Simulation summary

1. PdMgSrGe2 [I-4m2]: PBEsol volume 20.3 Å³/atom
2. TaHf3S6TeSe [Cm]: rVV10 energy of formation -1.35 eV/atom